Simulation summary

InSbS in C2/m, sheet, thickness of 4 layers by r2SCAN+D3(BJ) → mean distance to the nearest neighbour 2.624 Å, height between the outermost atoms 19.96 Å, mean spacing of the layers 5.607 Å
Ru2NiAl3(110) surface in P4/mmm, d_slab = 6.3 Å by DFT (r2SCAN) → mean distance to the nearest neighbour 2.505 Å, distance between the film's outermost nuclei 4.201 Å, shortest distance between two atoms 2.421 Å
Pt3TeS5 in Cm, sheet, thickness of 2 layers by r2SCAN+D3(BJ) → mean distance to the nearest neighbour 2.410 Å, height between the outermost atoms 8.320 Å, mean spacing of the layers 5.386 Å
NaAuO2 (sodium aurate) in Cmcm, (100) surface plane, d_slab = 7.2 Å by hybrid DFT (HSE06) → mean distance to the nearest neighbour 2.068 Å, distance between the film's outermost nuclei 5.377 Å, shortest distance between two atoms 1.983 Å
MgYPd4Sn2(10-10) surface in R-3m, d_slab = 6.7 Å by DFT (r2SCAN) → mean distance to the nearest neighbour 2.707 Å, distance between the film's outermost nuclei 5.856 Å, shortest distance between two atoms 2.556 Å
Y2ScIn2(100) surface in P4/mbm, d_slab = 7.8 Å by DFT (r2SCAN) → mean distance to the nearest neighbour 3.039 Å, distance between the film's outermost nuclei 6.381 Å, shortest distance between two atoms 2.973 Å
Ti5Sn, (100) film, ≈8 Å thick, Ti → Zr substitution at the outermost Ti sites by DFT (PBEsol) → mean distance to the nearest neighbour 2.854 Å, height between the outermost atoms 6.617 Å, distance from a replaced site to the nearest atom of the rest of the film 2.862 Å
La2PtAl6Si4(10-11) surface in R-3m, d_slab = 10.8 Å by DFT (r2SCAN) → mean distance to the nearest neighbour 2.562 Å, distance between the film's outermost nuclei 9.950 Å, shortest distance between two atoms 2.393 Å
Pb4SnSe5(100) surface in C2/m, d_slab = 12.4 Å by hybrid DFT (HSE06) → mean distance to the nearest neighbour 2.845 Å, distance between the film's outermost nuclei 11.21 Å, shortest distance between two atoms 2.697 Å
Pd2ZnIn2(100) surface in P4/mbm, d_slab = 6.9 Å by DFT (r2SCAN) → mean distance to the nearest neighbour 2.648 Å, distance between the film's outermost nuclei 5.742 Å, shortest distance between two atoms 2.554 Å
Mg2V2O7 (magnesium pyrovanadate) in C2/m, (110) surface plane, d_slab = 5.0 Å by hybrid DFT (HSE06) → mean distance to the nearest neighbour 1.749 Å, distance between the film's outermost nuclei 4.197 Å, shortest distance between two atoms 1.674 Å
YbPd2 in Fd-3m by DFT (r2SCAN) (remark: doubtful: two programs disagree under PBEsol) → mean distance to the nearest neighbour 2.830 Å, lattice constant a 7.569 Å, mean distance from Pd to its 6 nearest neighbours 2.676 Å
CoPtNi3(110) surface in I4mm, d_slab = 7.3 Å by DFT (PBEsol) → mean distance to the nearest neighbour 2.394 Å, distance between the film's outermost nuclei 5.703 Å, shortest distance between two atoms 2.333 Å
Ti3Cu4Al2(11-20) surface in P-3m1, d_slab = 4.2 Å by DFT (r2SCAN) → mean distance to the nearest neighbour 2.510 Å, distance between the film's outermost nuclei 2.169 Å, shortest distance between two atoms 2.496 Å
Ta2SnO6(110) surface in C2/m, d_slab = 7.1 Å by hybrid DFT (HSE06) → mean distance to the nearest neighbour 1.890 Å, distance between the film's outermost nuclei 5.638 Å, shortest distance between two atoms 1.818 Å
Ta6Ru7(10-11) surface in R-3m, d_slab = 4.4 Å by DFT (r2SCAN) → mean distance to the nearest neighbour 2.528 Å, distance between the film's outermost nuclei 3.500 Å, shortest distance between two atoms 2.495 Å
ZrVSb(100) surface in I4/mmm, d_slab = 8.0 Å by DFT (r2SCAN) → mean distance to the nearest neighbour 2.735 Å, distance between the film's outermost nuclei 6.653 Å, shortest distance between two atoms 2.552 Å
Ni3Au2CuSn6 in P-31m, (10-10) surface, 18.3 Å film by DFT (r2SCAN) → mean distance to the nearest neighbour 2.587 Å, distance between the film's outermost nuclei 16.29 Å, shortest distance between two atoms 2.533 Å
Sc5Co4Pd(110) surface in P4/mmm, d_slab = 8.7 Å by DFT (r2SCAN) → mean distance to the nearest neighbour 2.605 Å, distance between the film's outermost nuclei 6.873 Å, shortest distance between two atoms 2.469 Å
Nb2WTiC4(11-20) surface in R3m, d_slab = 6.2 Å by DFT (r2SCAN) → mean distance to the nearest neighbour 2.069 Å, distance between the film's outermost nuclei 4.726 Å, shortest distance between two atoms 1.993 Å
Sc4PtCu2Al(11-20) surface in R-3m, d_slab = 9.2 Å by DFT (r2SCAN) → mean distance to the nearest neighbour 2.686 Å, distance between the film's outermost nuclei 7.439 Å, shortest distance between two atoms 2.610 Å
Mo2PtC(10-10) surface in P-3m1, d_slab = 10.0 Å by DFT (r2SCAN) → mean distance to the nearest neighbour 2.245 Å, distance between the film's outermost nuclei 8.841 Å, shortest distance between two atoms 2.052 Å
zinc-blende ZnTe(110) surface, d_slab = 8.6 Å by DFT (r2SCAN) → mean distance to the nearest neighbour 2.598 Å, distance between the film's outermost nuclei 6.908 Å, shortest distance between two atoms 2.589 Å
Cs2InBiI6 in R-3, (10-10) surface, 10.2 Å film by hybrid DFT (HSE06) → mean distance to the nearest neighbour 3.170 Å, distance between the film's outermost nuclei 9.565 Å, shortest distance between two atoms 2.859 Å